Calculated properties

chalcopyrite GaLiSe$_{2}$ / PBE / directionally averaged hole effective mass (harmonic mean) 0.429 mₑ / G$_{Hill}$ 17.93 GPa / E$_{VRH}$ 46.08 GPa / stiffness matrix element C11 51.40 GPa / stiffness matrix element C12 22.68 GPa